Task: estimate the r2SCAN + T-matrix and Boltzmann transport result for substitutional hydrogen on the nitrogen site in aluminium nitride (spin-1/2 defects of charge -1 at 1×10²⁰ cm⁻³, off-site H in a vacancy-interstitial-type geometry, free-carrier scattering omitted) (remark: this method missed its lab check on dopants that give free carriers; the defect's scattering is probably a little low; leaves out scattering by the defect's spin or reorientation; the change in the bonds probably reaches beyond the atoms calculated).
Answer: mean inverse phonon lifetime at 2 THz from defect-induced force-constant changes alone 11 ns⁻¹, mean inverse phonon lifetime at 3 THz from defect-induced force-constant changes alone 300 ns⁻¹, mean inverse phonon lifetime at 4 THz from defect-induced force-constant changes alone 200 ns⁻¹, mean inverse phonon lifetime at 6 THz from defect-induced force-constant changes alone 160 ns⁻¹, mean inverse phonon lifetime at 8 THz from defect-induced force-constant changes alone 110 ns⁻¹ and mean inverse phonon lifetime at 12 THz from defect-induced force-constant changes alone 150 ns⁻¹